Simulation summary

Within PBEsol ΔSCF on r²SCAN+rVV10 geometries, an N atom (in C2H6N; bonded to 2 C, and to Hf of the surface) of the adsorbed product of the step SiH(NMe2)3 → SiH(NMe2)2* + NMe2* on pristine monoclinic HfO$_{2}$(-111) (adsorption density 0.76 nm⁻²) (remark: its lab check passed, but had no case like this; the product may have lower forms) is found to have a N 1s core ionization energy (relative to the vacuum level of the surface with no adsorbate, calibrated using one experimental peak) of 402.39 eV. An N atom (in NH4, which has no bond to the surface; bonded to 4 H; donating 3 H bonds to O) of reacted NH3 (turned into NH4 (with H from the slab, with no bond to the surface)) on AlN(0001) surface with 3/4 of the topmost Al atoms terminated by OH and the remaining 1/4 by H$_{2}$O (adsorption density 1.00 nm⁻²) was studied in r²SCAN ΔSCF on r²SCAN+rVV10 geometries (remark: its lab check passed, but had no case like this; the slab has an unscreened polarization field; the surface is metastable, as it has a lower form; the slab's own field lowers the top's lines by roughly 0.55 eV against the substrate's; other products may be lower), where its N 1s core ionization energy (relative to the vacuum level of the surface with no adsorbate, calibrated using one experimental peak) equals 406.02 eV, its XPS chemical shift of N 1s from the substrate component equals 4.23 eV and its N 1s core-level shift excluding final-state screening, relative to the same line of the substrate equals 2.29 eV. Within PBEsol ΔSCF on r²SCAN+rVV10 geometries, a surface N atom (bonded to 3 Ga, and to Ti of the adsorbate; 0.1 Å above the adsorbate-free surface's top heavy atom) beside intact adsorbed Ti(NMe2)4 on bare GaN(10-10) (coverage 1.01 per nm²) (remark: its lab check passed, but had no case like this; partly dissociated, with a bond stretched by over 18%) is found to have a N 1s core ionization energy (relative to the vacuum level of the surface with no adsorbate, calibrated using one experimental peak) of 401.86 eV and a XPS chemical shift of N 1s from the substrate component of -0.22 eV. An N atom (bonded to 6 Ti at 2.11 to 2.13 Å; 4.2 Å into the electrode from the electrode's outer plane) in a stack of amorphous Ta$_{2}$O$_{5}$ layer between (001)-oriented TiN electrodes was studied in LAK ΔSCF on r²SCAN geometries (remark: atoms' shifts narrowly missed their lab check; one small model of the interface), where its N 1s BE (vs. E$_{F}$, calibrated to one measured line) equals 397.08 eV and its N 1s binding energy shift relative to the average peak position in the electrode interior equals -0.02 eV. An N atom (in NH2; bonded to 2 H, and to 2 Cu of the surface; one of 2 alike) of the adsorbed product of the step N2H4 → NH2* + NH2* (N2H4 dissociates at its N-N bond) on adsorbate-free Cu(111) (adsorption density 1.14 nm⁻²) was studied in r²SCAN ΔSCF on r²SCAN+rVV10 geometries (remark: the product may have lower forms), where its N 1s binding energy (referenced to the Fermi level, calibrated to one measured line) equals 397.56 eV. An N atom (bonded to 6 Ti at 2.10 to 2.20 Å; 2.9 Å from the defect's centre; 4.3 Å into the electrode from the electrode's other outer plane) at O on N's site (4.3 Å into the electrode from the electrode's outer plane) in a stack of monoclinic ZrO2(010) between TiN(001) electrodes with 5.5 more O per nm² was studied in r²SCAN ΔSCF (remark: atoms' shifts narrowly missed their lab check; one small model of the interface), where its N 1s BE (vs. E$_{F}$, calibrated to one measured line) equals 397.13 eV and its ΔE$_{B}$(N 1s) relative to the electrode-interior average without the defect equals -0.05 eV. An N atom (in C6H14N; bonded to 2 C, and to Ti of the surface) of the adsorbed product of the step SiH3* → SiH2* + H* (earlier: SiH3(NiPr2) dissociates at its bond to NiPr2) on clean TiN(100) surface (adsorption density 0.86 nm⁻²) was studied in r²SCAN ΔSCF on r²SCAN+rVV10 geometries (remark: its lab check passed, but had no case like this; the product may have lower forms), where its N 1s binding energy (referenced to the Fermi level, calibrated to one measured line) equals 397.62 eV, its XPS chemical shift of N 1s from the substrate component equals 0.40 eV, its N 1s core-level shift excluding final-state screening, relative to the same line of the substrate equals -0.40 eV and its core-hole screening contribution to the N 1s BE shift relative to the substrate signal equals 0.80 eV. An N atom (in C5H9N2, which has no bond to the surface; bonded to 3 C; one of 2 alike) of reacted 1,3-dimethylimidazol-2-ylidene (turned into C5H9N2 (with H from the slab, with no bond to the surface)) on hydroxylated anatase TiO$_{2}$(001) surface (4.7 terminal OH/nm²) (adsorption density 0.78 nm⁻²) was studied in PBEsol ΔSCF on r²SCAN+rVV10 geometries (remark: the real surface's full reconstruction is left out; other products may be lower), where its N 1s core ionization energy (relative to the vacuum level of the surface with no adsorbate, calibrated using one experimental peak) equals 407.87 eV.